A pair made of Mg on the Zr site and C on the O site in monoclinic zirconium dioxide (charge -2, on the O site with 3 Zr at 2.05 to 2.16 Å, atom: C with 1 O at 1.54 Å and 3 Zr at 2.17 to 2.34 Å, part of the defect) was studied in r²SCAN, where its ground-state Bader charge of C equals -0.89 e.
Within r2SCAN on r2SCAN+rVV10 geometries, a C atom (bonded to H and 2 C; one of 3 alike) of intact adsorbed pyridine on clean hexagonal La₂O₃(0001) (coverage 0.83 per nm²) is found to have a Bader charge on C in the ground state of -0.09 e and an initial-state ΔBE(C 1s) range across like atoms (max − min) of 0.33 eV.
A C atom (in C4H10N; bonded to N and 3 C) of the adsorbed product of the step SiH2(NHtBu)2 → SiH2(NHtBu)* + NHtBu* on clean (100) surface of TiN (coverage 0.86 per nm²) was studied in r2SCAN on r2SCAN+rVV10 geometries (remark: the program warned about the relaxation's electronic state; the product may have lower forms), where its Bader charge on C in the ground state equals 0.45 e.
C on O's site next to Mg on Hf's site in monoclinic HfO2 [P21/c] (charge -2, on the O site with 3 Hf at 2.04 to 2.14 Å, atom: C with 1 O at 1.59 Å and 3 Hf at 2.15 to 2.33 Å, part of the defect) was studied in r²SCAN, where its ground-state Bader charge of C equals -0.99 e.
A C atom (in a molecule with no bond to the surface; bonded to 3 H and C; one of 3 alike) of intact adsorbed (2,4-dimethylpentadienyl)(ethylcyclopentadienyl)ruthenium on amorphous Al₂O₃ bearing 7.2 OH groups per square nanometer (coverage 0.90 per nm²) was studied in r2SCAN on r2SCAN+rVV10 geometries (remark: one small patch, and a learned potential made the glass; the surface is metastable, as it has a lower form), where its Bader charge on C in the ground state equals -0.01 e, its C Bader charge (core-hole state, incl. hole charge) equals -1.10 e, its ΔN_Bader of the adsorbate (core-hole state minus ground state, overestimates charge transfer) equals 0.06 and its initial-state ΔBE(C 1s) range across like atoms (max − min) equals 0.37 eV.
Within r2SCAN on r2SCAN+rVV10 geometries, a C atom (in C11H22HfN3; bonded to 3 H and N; one of 6 alike) of reacted HfCp(NMe2)3 (split into C11H22HfN3 (on N and Si) and H (on N)) on clean β-Si₃N₄(0001) surface (coverage 0.67 per nm²) (remark: the surface is metastable, as it has a lower form; other products may be lower) is found to have a Bader charge on C in the ground state of 0.30 e, a C Bader charge (core-hole state, incl. hole charge) of -0.81 e, a ΔN_Bader of the adsorbate (core-hole state minus ground state, overestimates charge transfer) of 0.15 and an initial-state ΔBE(C 1s) range across like atoms (max − min) of 0.60 eV.